Calculated properties

| Formula | Space group | System | Functional | Remark | Result |
|---|---|---|---|---|---|
| tetragonal RuRh2Al3 | #123 | Zn substitutional on Al (ZnAl) (8-fold site), 1 out of 12 | PET-OMat-S (machine-learned potential) | - | substitution energy 1.3 eV |
| monoclinic Hf2WAlGa2 | #12 | - | LDA | doubtful: it includes the strain energy of another functional's geometry | energy of formation -0.3 eV/atom |
| trigonal CsYCdBr6 | #149 | - | r2SCAN | - | mean electron mass 0.72 m_e |
| Mg2Hg4SeS5 | P1 | - | HSE06 | - | mean electron mass 0.13 m_e |
| orthorhombic Pd3Te2 | #72 | (010) surface plane, t_film = 16.4 Å | PBEsol | - | work function 4.6 eV |
| Ga5PSb4 | Imm2 | - | LDA | - | theoretical band gap 0.0 eV |
| tetragonal Fe8Sn | #139 | (001) surface plane, t_film = 3.6 Å | PBEsol | - | surface energy 2.4 J/m2 |
| tetragonal Al2TeSe4 | #87 | - | r2SCAN | - | bulk modulus 22 GPa |